{"compound": "wurtz-kesterite CoLi2S4Sn", "method": "r2SCAN", "formation enthalpy [eV per atom]": -0.92}
{"compound": "MgPd2Y2", "space_group": "P4/mbm", "method": "r2SCAN", "formation enthalpy [eV per atom]": -0.78}
{"compound": "Ce2PtRh3Si4", "space_group": "Ibam", "method": "r2SCAN", "formation enthalpy [eV per atom]": -1.11}
{"compound": "Al2Rh", "space_group": "Pnma", "method": "r2SCAN", "formation enthalpy [eV per atom]": -0.83}
{"compound": "BaRu2O7", "space_group": "C2", "method": "r2SCAN+rVV10", "formation enthalpy [eV per atom]": -1.34}
{"compound": "CdCl2-type manganous chloride", "method": "r2SCAN+rVV10", "formation enthalpy [eV per atom]": -1.67, "measured": "formation enthalpy -481.3 kJ/mol (298 K)"}
{"compound": "TeO3", "space_group": "P41", "method": "PBE", "formation enthalpy [eV per atom]": -0.50, "measured": "TeO3 (R-3c): formation enthalpy -348 kJ/mol (298 K)"}
{"compound": "S4SiZr", "space_group": "I-42m", "method": "optB86b-vdW", "formation enthalpy [eV per atom]": -0.91}
{"compound": "BiI3Sc2Se3", "space_group": "P21/m", "method": "r2SCAN+D4", "formation enthalpy [eV per atom]": -1.30}
{"compound": "NaPr2OsO6", "space_group": "P21/c", "method": "r2SCAN", "formation enthalpy [eV per atom]": -2.61}
{"compound": "Li3NaO8S2", "space_group": "C2", "method": "HSE06", "formation enthalpy [eV per atom]": -1.92}
{"compound": "UO3 (uranic oxide)", "space_group": "P6322", "method": "r2SCAN", "formation enthalpy [eV per atom]": -3.16, "measured": "UO3 (orthorhombic): formation enthalpy -1223.8 kJ/mol (298 K)"}
{"compound": "Lu2NpPt5Sc2", "space_group": "Cmcm", "method": "r2SCAN", "formation enthalpy [eV per atom]": -1.26}
{"compound": "KB2H7", "space_group": "I-4", "method": "PBE", "formation enthalpy [eV per atom]": -0.23}
{"compound": "beta-C2CuRb", "method": "HSE06", "formation enthalpy [eV per atom]": 0.27}
{"compound": "Ra2AcTaO6", "space_group": "Fm-3m", "method": "r2SCANh", "formation enthalpy [eV per atom]": -3.27}
{"compound": "Na2S3Zr", "space_group": "C2/m", "method": "r2SCAN+D3", "formation enthalpy [eV per atom]": -1.75}
{"compound": "As3CaCo3Cu2", "space_group": "Cmcm", "method": "r2SCAN+rVV10", "formation enthalpy [eV per atom]": -0.29}
{"compound": "Ag2Cl6Co", "space_group": "P-1", "method": "r2SCAN+U", "formation enthalpy [eV per atom]": -0.68}
{"compound": "OsV6Zn", "space_group": "Pm-3", "method": "r2SCAN", "formation enthalpy [eV per atom]": -0.21}
{"compound": "CaZn", "space_group": "Cmcm", "method": "r2SCAN+rVV10", "formation enthalpy [eV per atom]": -0.23}
{"compound": "S4Zr", "space_group": "Cmmm", "method": "r2SCAN+rVV10", "formation enthalpy [eV per atom]": -0.63}
{"compound": "AgF6Si", "space_group": "P21", "method": "r2SCAN", "formation enthalpy [eV per atom]": -2.57}
{"compound": "Al3PtRu2Th3", "space_group": "P-62m", "method": "r2SCAN", "formation enthalpy [eV per atom]": -0.84}